Q: What does Boltzmann equation in the hybrid HSE06 give for gamma-silicon nitride in Fd-3m?
A: The coherence (tunnelling) conductivity normalised to total κ_L at room temperature (HSE06 + BTE) is 1.22 %, the ratio of maximum to minimum directional lattice thermal conductivity at room temperature from the Boltzmann transport equation with HSE06 is 1.00, the min. principal κ_L (300 K, BTE, HSE06) is 135.34 W/m·K, the average phonon linewidth-to-frequency ratio at room temperature from the Boltzmann transport equation with HSE06 is 0.28 % and the Tr(κ_ph)/3 at room temperature at the HSE06 level is 135.34 W/m·K.
Experiment gives Si3N4 (phase not stated) a thermal conductivity of 19 W/(m K) (ceramic, hot pressed).

Q: What does Boltzmann equation in the hybrid HSE06 give for K2NiF4-type Ca2SiO4 in I4/mmm?
A: The coherence (tunnelling) conductivity normalised to total κ_L at room temperature (HSE06 + BTE) is 3.07 %, the ratio of maximum to minimum directional lattice thermal conductivity at room temperature from the Boltzmann transport equation with HSE06 is 1.37, the min. principal κ_L (300 K, BTE, HSE06) is 12.28 W/m·K, the HSE06 average phonon linewidth-to-frequency ratio at room temperature is 1.7 % and the HSE06-BTE ⟨κ_l⟩ at room temperature is 15.33 W/m·K.

Task: estimate the Boltzmann equation in the hybrid HSE06 result for thorium hafnium nitride (ThHf2N4) in Cmcm.
Answer: coherence (tunnelling) conductivity normalised to total κ_L at room temperature (HSE06 + BTE) 5.16 % and average phonon linewidth-to-frequency ratio at room temperature from the Boltzmann transport equation with HSE06 2.24 %

Q: What does Boltzmann equation in the hybrid HSE06 give for chalcopyrite magnesium germanium phosphide?
A: The coherence (tunnelling) conductivity normalised to total κ_L at room temperature (HSE06 + BTE) is 0.88 %, the ratio of maximum to minimum directional lattice thermal conductivity at room temperature from the Boltzmann transport equation with HSE06 is 1.14, the min. principal κ_L (300 K, BTE, HSE06) is 23.18 W/m·K, the average phonon linewidth-to-frequency ratio at room temperature from the Boltzmann transport equation with HSE06 is 0.67 % and the Tr(κ_ph)/3 at room temperature at the HSE06 level is 24.23 W/m·K.

Q: What does Boltzmann equation in the hybrid HSE06 give for Al4TiO8 in C2/m?
A: The coherence (tunnelling) conductivity normalised to total κ_L at room temperature (HSE06 + BTE) is 3.61 %, the ratio of maximum to minimum directional lattice thermal conductivity at room temperature from the Boltzmann transport equation with HSE06 is 2.76, the min. principal κ_L (300 K, BTE, HSE06) is 11.13 W/m·K, the HSE06 average phonon linewidth-to-frequency ratio at room temperature is 1.3 % and the HSE06-BTE ⟨κ_l⟩ at room temperature is 19.04 W/m·K.

Task: estimate the Boltzmann equation in the hybrid HSE06 result for Mg2MnWO6 in R3.
Answer: coherence (tunnelling) conductivity normalised to total κ_L at room temperature (HSE06 + BTE) 6.84 % and average phonon linewidth-to-frequency ratio at room temperature from the Boltzmann transport equation with HSE06 2.36 %

Task: estimate the Boltzmann equation in the hybrid HSE06 result for ordered ZnSn0.5Ge0.5N2 in Pmn21.
Answer: coherence (tunnelling) conductivity normalised to total κ_L at room temperature (HSE06 + BTE) 0.41 %, ratio of maximum to minimum directional lattice thermal conductivity at room temperature from the Boltzmann transport equation with HSE06 1.18, HSE06 lattice thermal conductivity along the least conductive direction at room temperature 42.3 W/m·K, average phonon linewidth-to-frequency ratio at room temperature from the Boltzmann transport equation with HSE06 0.58 % and HSE06-BTE ⟨κ_l⟩ at room temperature 47.15 W/m·K

Task: estimate the Boltzmann equation in the hybrid HSE06 result for inverse spinel zinc orthostannate in Imma.
Answer: coherence (tunnelling) conductivity normalised to total κ_L at room temperature (HSE06 + BTE) 4.00 %, ratio of maximum to minimum directional lattice thermal conductivity at room temperature from the Boltzmann transport equation with HSE06 1.32, min. principal κ_L (300 K, BTE, HSE06) 10.83 W/m·K, average phonon linewidth-to-frequency ratio at room temperature from the Boltzmann transport equation with HSE06 2.30 %, HSE06-BTE ⟨κ_l⟩ at room temperature 12.03 W/m·K and average lattice thermal conductivity at room temperature for a grain size of 20 nm (HSE06) 3.52 W/m·K

Q: What does Boltzmann equation in the hybrid HSE06 give for Er2Si4CN6 in P21/c?
A: The coherence (tunnelling) conductivity normalised to total κ_L at room temperature (HSE06 + BTE) is 21.07 % and the average phonon linewidth-to-frequency ratio at room temperature from the Boltzmann transport equation with HSE06 is 1.52 %.

Q: What does Boltzmann equation in the hybrid HSE06 give for ScMoO4 in Pbcn?
A: The coherence (tunnelling) conductivity normalised to total κ_L at room temperature (HSE06 + BTE) is 9.02 % and the average phonon linewidth-to-frequency ratio at room temperature from the Boltzmann transport equation with HSE06 is 2.12 %.

Task: estimate the Boltzmann equation in the hybrid HSE06 result for chalcopyrite MgSnAs2 in I-42d.
Answer: coherence (tunnelling) conductivity normalised to total κ_L at room temperature (HSE06 + BTE) 0.88 %, lattice thermal conductivity anisotropy κ_max/κ_min at room temperature (HSE06) 1.06, HSE06 lattice thermal conductivity along the least conductive direction at room temperature 13.68 W/m·K, HSE06 average phonon linewidth-to-frequency ratio at room temperature 0.7 % and HSE06-BTE ⟨κ_l⟩ at room temperature 13.97 W/m·K

Q: What does Boltzmann equation in the hybrid HSE06 give for cadmium manganese telluride (Cd2MnTe3) in P3m1?
A: The coherence (tunnelling) conductivity normalised to total κ_L at room temperature (HSE06 + BTE) is 1.19 % and the HSE06 average phonon linewidth-to-frequency ratio at room temperature is 1.8 %.